{"formula": "fergusonite ErTaO4", "sg": "C2/c, #15", "xc": "r²SCAN", "remark": "4f moments left out", "magnetization M [μB/atom]": 0.00}
{"formula": "SrV4O9", "sg": "P4/n", "xc": "the RPA on the spins' coupling (on r2SCAN+U's orbitals)", "RPA energy difference ΔE = E(AFM) − E(FM) [meV per magnetic atom]": -8}
{"formula": "Sr3Ni7N4", "sg": "Immm", "xc": "r²SCAN", "density [g/cm3]": 5.50, "decomposition energy ΔE_d (compound minus competing phases) [meV/atom]": 38, "cohesion energy [eV/atom]": 4.46, "total DOS at the Fermi energy [per eV per atom]": 0.35}
{"formula": "monoclinic K2TeCl6", "xc": "r2SCAN+rVV10", "magnetization M [μB/atom]": 0.00}
{"formula": "Sr3CuRhO6", "sg": "C2/c, #15", "xc": "r²SCAN", "E_form [eV/atom]": -2.13}
{"formula": "Mg2CoIr5B2", "sg": "P4/mbm, #127", "xc": "r²SCAN", "mean atomic volume [Å^3/atom]": 12.8}
{"formula": "NiOsO4", "sg": "Cmmm, #65", "case": "temperature: 300", "xc": "r²SCAN", "remark": "without scattering by electrons or spins", "highest principal lattice thermal conductivity (LTC) at 300 K from an r2SCAN phonon BTE calculation [W/m-K]": 37.21, "isotope-pure κ_ph at T = 300 K, averaged over directions (BTE, r2SCAN) [W/m-K]": 25.12, "r2SCAN phonon thermal conductivity in the a direction at 300 K from Boltzmann transport theory [W/m-K]": 20.61, "r2SCAN lattice thermal conductivity κ_L in the b direction at 300 K from the phonon Boltzmann equation [W/m-K]": 16.27, "c-axis lattice thermal conductivity at 300 K from the Boltzmann transport equation with r2SCAN [W/m-K]": 37.21}
{"formula": "SrAl2O4", "sg": "C2, #5", "xc": "r²SCAN", "E_form [eV/atom]": -3.31, "experimental value": "SrAl2O4 (P21): formation enthalpy -2340.5 kJ/mol (298 K)"}
{"formula": "V2Ru3In", "sg": "P4/mmm, #123", "xc": "GGA-PBEsol", "shear modulus G [GPa]": 89, "modulus of elasticity [GPa]": 234}
{"formula": "Hf2CoAs", "sg": "P21/m", "case": "(20-1) surface", "xc": "r²SCAN", "vacuum work function [eV]": 3.82}
{"formula": "SrAg10Al2", "sg": "Immm, #71", "xc": "r²SCAN", "E_form [eV/atom]": -0.10}
{"formula": "Bi5Fe2O12", "sg": "C2/m, #12", "xc": "r2SCAN+U", "mean atomic volume [Å^3/atom]": 13.6}
{"formula": "Cu2CdSiTe2S2", "sg": "C2, #5", "xc": "HSE06+D3", "HSE06 bulk modulus [GPa]": 70, "elastic shear modulus μ at the HSE06 level [GPa]": 26, "Young's modulus E from the HSE06 hybrid functional [GPa]": 70, "average speed of sound [km s⁻¹]": 2.46, "G_min [GPa]": 14.7}
{"formula": "Fe2B2O5", "sg": "P-1, #2", "xc": "PBEsol+DMFT at 600 K", "DMFT fractional weight of one magnetic ion species in the states at the poorer gap edge [%]": 60}
{"formula": "LuWO4", "sg": "P2/c", "xc": "r2SCAN+U", "density [g/cm3]": 9.93, "decomposition energy ΔE_d (compound minus competing phases) [meV/atom]": 9}
{"formula": "CAsON2S2F5", "sg": "P21/c, #14", "xc": "r²SCAN", "shear modulus G [GPa]": 4, "modulus of elasticity [GPa]": 11}